Simulation summary

Q: What does HSE06 give for Li substituting for Ta (Li_Ta) in Ta2AlC MAX phase (P63/mmc) (1 in 16)?
A: The D(E) averaged from about 0.4 eV below to about 0.4 eV above EF is 0.241 states/eV per atom.

Q: What does r2SCAN give for Mo substituting for Co (Mo_Co) in CaF2-type cobalt disilicide (1 in 8)?
A: The D(E) averaged from about 0.4 eV below to about 0.4 eV above EF is 0.260 states/eV per atom.

Task: estimate the MVS result for a neutral Pt monovacancy (V_Pt) in Ca3Pt2Rh2Ge4 (Immm) (33-atom cell).
Answer: D(E) averaged from about 0.4 eV below to about 0.4 eV above EF 0.374 states/eV per atom

Q: What does PBEsol give for a neutral Te monovacancy (V_Te) (6-fold site) in Ba3Ge2Te6 (I4/mmm) (33-atom cell)?
A: The D(E) averaged from about 0.4 eV below to about 0.4 eV above EF is 0.203 states/eV per atom.

Q: What does WC give for Ti5Si3 (pentatitanium trisilicide) (P63/mcm)?
A: The D(E) averaged from about 0.4 eV below to about 0.4 eV above EF is 0.714 states/eV per atom.

Task: estimate the PBEsol result for LaWO4 (C2/c).
Answer: D(E) averaged from about 0.4 eV below to about 0.4 eV above EF 0.441 states/eV per atom

Q: What does HSE06 give for K3Ta2PbO9 (P-3m1)?
A: The D(E) averaged from about 0.4 eV below to about 0.4 eV above EF is 0.391 states/eV per atom.

Task: estimate the PBEsol result for Sn substituting for Al (Sn_Al) in MgSc2Ru4Al (P4/mmm) (1 in 4).
Answer: D(E) averaged from about 0.4 eV below to about 0.4 eV above EF 0.994 states/eV per atom

Task: estimate the r2SCAN result for Ag substituting for Zn (Ag_Zn) (next to 4 Mn and 8 Zn) in MnAuZn6 (P4/mmm) (4.17% Ag).
Answer: D(E) averaged from about 0.4 eV below to about 0.4 eV above EF 0.280 states/eV per atom, degree of spin polarisation around EF -24.15 %, net μ_spin per cell 14.12 μ_B and highest spin moment of any atom 3.573 μ_B

Q: What does PBEsol give for Na substituting for Ca (Na_Ca) (4-fold site) in Ca5Ga3 (Fmmm) (1 in 20)?
A: The D(E) averaged from about 0.4 eV below to about 0.4 eV above EF is 0.859 states/eV per atom.

Q: What does HSEsol give for a neutral Sb-on-V antisite in VPd6Sb (P4/mmm) (32-atom cell)?
A: The D(E) averaged from about 0.4 eV below to about 0.4 eV above EF is 0.310 states/eV per atom, the degree of spin polarisation around EF is 15.63 %, the net μ_spin per cell is 6.665 μ_B and the highest spin moment of any atom is 2.084 μ_B.

Task: estimate the optB88-vdW result for the neutral N interstitial (N_i) in TiPdIn (P63/mmc) (36-atom cell).
Answer: D(E) averaged from about 0.4 eV below to about 0.4 eV above EF 0.699 states/eV per atom

Task: estimate the LDA result for Zr5V2C2N5 (P1).
Answer: D(E) averaged from about 0.4 eV below to about 0.4 eV above EF 0.391 states/eV per atom

Task: estimate the LDA result for Li substituting for Mg (Li_Mg) (13-fold site) in Mg6YAg4 (P-6m2) (1 in 18).
Answer: D(E) averaged from about 0.4 eV below to about 0.4 eV above EF 0.431 states/eV per atom

Task: estimate the AM05 result for a neutral Zr interstitial in Zr3Ge (P1) (32-atom cell).
Answer: D(E) averaged from about 0.4 eV below to about 0.4 eV above EF 0.935 states/eV per atom

Task: estimate the PBEsol result for the (100) surface of SrZn3 (C2/m) (15.2 Å film).
Answer: D(E) averaged from about 0.4 eV below to about 0.4 eV above EF 0.529 states/eV per atom

Task: estimate the rev-vdW-DF2 result for a neutral Hf antisite on the Zr site (Hf_Zr) (site 1 of 2) in Hf2Zr2MoC5 (R3m) (30-atom cell) (remark: doubtful: the cells may differ in a second way, such as a distortion that only some of them made, so their differences needn't come from the stated change).
Answer: D(E) averaged from about 0.4 eV below to about 0.4 eV above EF 0.220 states/eV per atom

Q: What does r2SCAN give for a neutral Pd vacancy (11-fold site) in YPd5Si (P4/mmm) (28-atom cell)?
A: The D(E) averaged from about 0.4 eV below to about 0.4 eV above EF is 0.182 states/eV per atom.

Q: What does PBEsol give for Ti substituting for Zr (Ti_Zr) (11-fold site) in Hf2Zr7 (P-62m) (1 in 21)?
A: The D(E) averaged from about 0.4 eV below to about 0.4 eV above EF is 1.155 states/eV per atom.

Task: estimate the HSEsol result for substitutional Cu (Cu_Ta) in bcc tantalum metal (1 in 32) (remark: doubtful).
Answer: D(E) averaged from about 0.4 eV below to about 0.4 eV above EF 0.986 states/eV per atom

Q: What does SG4 give for Ni10Si2SeS3 (Amm2)?
A: The D(E) averaged from about 0.4 eV below to about 0.4 eV above EF is 0.565 states/eV per atom.

Q: What does optB88-vdW give for a neutral Sn antisite on the Pt site (Sn_Pt) (next to 3 Lu and 6 Sn) in LuPtSn (P31m) (27-atom cell)?
A: The D(E) averaged from about 0.4 eV below to about 0.4 eV above EF is 0.330 states/eV per atom.

Q: What does LDA give for the neutral F interstitial (F_i) in TaW2SnS8 (Imm2) (24-atom cell) (remark: doubtful: the cells may differ in a second way, such as a distortion that only some of them made, so their differences needn't come from the stated change)?
A: The D(E) averaged from about 0.4 eV below to about 0.4 eV above EF is 0.128 states/eV per atom.

Task: estimate the r2SCAN result for Ag substituting for Ni (site 3 of 3) in Co3Pd2Ni3 (P3m1) (8.33% Ag).
Answer: D(E) averaged from about 0.4 eV below to about 0.4 eV above EF 1.013 states/eV per atom, degree of spin polarisation around EF -71.80 %, net μ_spin per cell 33.47 μ_B and highest spin moment of any atom 2.049 μ_B

Task: estimate the MS1 result for a neutral Pt vacancy in BaRhPtIn2 (P4/nmm) (30-atom cell).
Answer: D(E) averaged from about 0.4 eV below to about 0.4 eV above EF 0.492 states/eV per atom

Task: estimate the r2SCAN result for Ta4InPbC2 (Amm2).
Answer: D(E) averaged from about 0.4 eV below to about 0.4 eV above EF 0.427 states/eV per atom

Q: What does LDA give for 4Hb-tantalum(IV) sulfide (P63/mmc)?
A: The D(E) averaged from about 0.4 eV below to about 0.4 eV above EF is 0.525 states/eV per atom.

Q: What does rVV10 give for Ba3Au2In7 (R-3m)?
A: The D(E) averaged from about 0.4 eV below to about 0.4 eV above EF is 0.515 states/eV per atom.

Q: What does PBEsol give for W4Co8Ni3Pt (I4/mmm)?
A: The D(E) averaged from about 0.4 eV below to about 0.4 eV above EF is 0.882 states/eV per atom and the mixing energy relative to WCo2Pt and WCo2Ni in the P4/mmm structure is 3.286 meV per atom.

Task: estimate the r2SCAN+SOC result for Te substituting for B in VB2 (P-3m1) (1 in 36).
Answer: D(E) averaged from about 0.4 eV below to about 0.4 eV above EF 0.451 states/eV per atom

Task: estimate the MS0 result for a neutral B monovacancy (V_B) (site 3 of 3) in CrB2 (chromium diboride) (P63/mmc) (48-atom cell) (remark: doubtful: the cells may be in different spin or electronic states, so their differences needn't come from the stated change).
Answer: D(E) averaged from about 0.4 eV below to about 0.4 eV above EF 0.285 states/eV per atom and net μ_spin per cell 2.419 μ_B

Task: estimate the HLE17 result for cubic inverse perovskite Ba3SnN.
Answer: D(E) averaged from about 0.4 eV below to about 0.4 eV above EF 1.259 states/eV per atom